First-principles data

Crystal, Case, Method, Remark, ⁶⁷Zn isotropic hyperfine parameter A_iso [MHz], Zinc-67 principal hyperfine parameter A of smallest magnitude [MHz], ⁶⁷Zn hyperfine tensor eigenvalue of second-largest magnitude [MHz], ⁶⁷Zn hyperfine coupling Azz (largest-magnitude principal value) [MHz]
amorphous InGaZnO4 of low density (5.24 g/cm³), "Zn atom (neighbours O at 1.96, 2.00, 2.01 and 2.06 Å; nearest metal In at 3.00 Å; 5.05 Å from the defect) at an O vacancy holding one H (charge 0; as H on metal; the missing O was bonded to 2 In and 1 Ga; nearest metals Ga at 1.9 Å, In at 2.3 Å, In at 2.4 Å, In at 2.9 Å and Ga at 3.2 Å)", HSE06 on r²SCAN geometries, not checked against measurements; a learned potential made the glass; the isotropic part lacks core polarization; this form is never the stable one in HSE06, 27.4, 26.2, 26.4, 29.7
amorphous Ga-Zn oxide (Ga:Zn = 1:2), "Zn atom (neighbours O at 1.93, 2.00, 2.06 and 2.11 Å; nearest metal Zn at 2.70 Å; 3.72 Å from the defect) at an O vacancy holding one H (charge 0; as H on metal; the missing O was bonded to 1 Ga and 3 Zn; nearest metals Ga at 2.0 Å, Zn at 2.0 Å, Zn at 2.5 Å, Zn at 2.5 Å and Zn at 2.8 Å)", HSE06 on r²SCAN geometries, not checked against measurements; a learned potential made the glass; the isotropic part lacks core polarization; this form is never the stable one in HSE06, 10.5, 9.5, 9.8, 12.2
a-InGaZnO (In:Ga:Zn = 1:1:4), "Zn atom (neighbours O at 1.90, 1.94 and 1.99 Å; H at 1.75 Å; nearest metal Zn at 2.83 Å; 1.75 Å from the defect) at an O vacancy holding one H (charge 0; as H on metal; the missing O was bonded to 1 In and 2 Zn; nearest metals Zn at 1.8 Å, Zn at 1.9 Å, In at 2.5 Å, Zn at 2.8 Å and In at 3.0 Å)", LAK on r²SCAN geometries, not checked against measurements; a learned potential made the glass; the isotropic part lacks core polarization; this form is never the stable one in HSE06, 9.3, 7.2, 8.8, 11.9
a-InGaZnO (In:Ga:Zn = 4:2:3), "Zn atom (neighbours O at 1.89, 1.95, 2.03 and 2.06 Å; nearest metal Zn at 2.67 Å; 4.77 Å from the defect) at an O vacancy holding one H (charge 0; as H on metal; the missing O was bonded to 2 In and 1 Zn; nearest metals Zn at 1.8 Å, In at 1.8 Å, In at 3.3 Å, Ga at 3.5 Å and In at 3.5 Å)", DFT-r2SCAN, not checked against measurements; a learned potential made the glass; it may ionize in a larger cell; the isotropic part lacks core polarization; this form is never the stable one in HSE06, -1.4, -0.6, 1.3, -4.9